Formula  Case  Method  Remark  Ground-state Ga partial charge from intrinsic atomic orbitals [e]
pseudomorphic Al0.25Ga0.75N layer on a GaN(0001) substrate  Ga atom (bonded to 3 N at 1.91 to 1.93 Å and 1 O at 2.03 Å; bonded to the added O; 1.0 Å into the GaN from the interface at the Ga face (0001) of GaN) at an N vacancy with added O (charge +1; 1.6 Å into the GaN from the interface at the Ga face (0001) of GaN) in a stack  HSE06  one small model of the interface; the alloy is an ordered stand-in  0.90
Al2O3 film on the GaN(0001) substrate  Ga atom (bonded to 1 O at 1.91 Å and 3 N at 1.95 to 1.97 Å; 5.2 Å from the defect's centre; 0.8 Å into the GaN from the interface at the Ga face (0001) of GaN) at a Ga vacancy (charge +3; 6.1 Å into the GaN from the interface at the Ga face (0001) of GaN) in a stack  HSE06  one small model of the interface; the glass has partly ordered; atoms move off their sites  0.96